## CsTl2I3 (P-3m1)
LDA results
remark: without LO-TO splitting
ω_max(Γ): 94 cm^-1

## RbVCl3 (P63/mmc), on the lattice of CsVCl3
HSE06 results
remark: without LO-TO splitting
ω_max(Γ): 317 cm^-1